* ScGa(BO3)2 (space group R-3, No. 148), at 600 K: r²SCAN κL along a 7.4 W/m·K, κph ∥ b 7.4 W/m·K, lattice thermal conductivity along the c axis 6.1 W/m·K
* o-Ni4B3, at 300 K: r²SCAN (remark: metallic, and in good metals electrons carry most of the heat; the lattice part leaves out scattering by electrons, so may be too high) κ_lat 8.2 W/m·K, lattice thermal conductivity κl in the absence of isotopic disorder 8.5 W/m·K, polycrystalline lattice thermal conductivity (100 nm grain size) 5.6 W/m·K, phononic thermal diffusivity 2.1 mm²/s, isochoric heat capacity per unit volume 3.91 MJ/(m³ K), anharmonic phonon line width in % of frequency (heat-capacity-weighted average) 1.5
* CuFeSe2 (space group P-42m, No. 111), at 300 K: r²SCAN κ_lat 3.1 W/m·K, lattice thermal conductivity κl in the absence of isotopic disorder 3.1 W/m·K, polycrystalline lattice thermal conductivity (100 nm grain size) 1.7 W/m·K, phononic thermal diffusivity 1.7 mm²/s, isochoric heat capacity per unit volume 1.88 MJ/(m³ K), anharmonic phonon line width in % of frequency (heat-capacity-weighted average) 2.9
* MgAs2O6 (space group P6_3/mcm, No. 193), at 300 K: r²SCAN κL along a 18 W/m·K, κph ∥ b 18 W/m·K, lattice thermal conductivity along the c axis 9.2 W/m·K
* double perovskite NaLa2IrO6, at 600 K: r²SCAN κ_lat 1.7 W/m·K, lattice thermal conductivity κl in the absence of isotopic disorder 1.7 W/m·K, polycrystalline lattice thermal conductivity (100 nm grain size) 1.5 W/m·K, phononic thermal diffusivity 0.59 mm²/s, isochoric heat capacity per unit volume 2.93 MJ/(m³ K), anharmonic phonon line width in % of frequency (heat-capacity-weighted average) 5.9
* SmTaO4 (space group P2/c, No. 13), at 300 K: r²SCAN κ_lat 7.4 W/m·K, lattice thermal conductivity κl in the absence of isotopic disorder 7.5 W/m·K, polycrystalline lattice thermal conductivity (100 nm grain size) 4.9 W/m·K, phononic thermal diffusivity 3.0 mm²/s, isochoric heat capacity per unit volume 2.47 MJ/(m³ K), anharmonic phonon line width in % of frequency (heat-capacity-weighted average) 1.8
* NaPr2OsO6 (space group P2_1/c, No. 14), at 600 K: r²SCAN κL along a 2.0 W/m·K, κph ∥ b 2.1 W/m·K, lattice thermal conductivity along the c axis 1.8 W/m·K
* BaNd2MnS5 (space group I4/mcm, No. 140), at 300 K: r²SCAN κ_lat 1.3 W/m·K, lattice thermal conductivity κl in the absence of isotopic disorder 1.3 W/m·K, polycrystalline lattice thermal conductivity (100 nm grain size) 1.0 W/m·K, phononic thermal diffusivity 0.78 mm²/s, isochoric heat capacity per unit volume 1.62 MJ/(m³ K), anharmonic phonon line width in % of frequency (heat-capacity-weighted average) 3.9